DFT results

YScInN$_{3}$ in C2/m was studied in DFT-r2SCAN, where its directionally averaged hole effective mass (harmonic mean) equals 0.600 mₑ. InB$_{5}$N$_{6}$ in Cm was studied in rev-vdW-DF2 (remark: doubtful), where its directionally averaged hole effective mass (harmonic mean) equals 1.056 mₑ. Within DFT (LDA), In$_{2}$Al$_{2}$SbPAs$_{2}$ in P1 (P1 order with 67% unlike pairs) is found to have a directionally averaged hole effective mass (harmonic mean) of 0.391 mₑ. 2H-PbI$_{2}$ (-3.6% biaxial strain in the (0001) plane) was studied in DFT (LDA), where its directionally averaged hole effective mass (harmonic mean) equals 0.593 mₑ.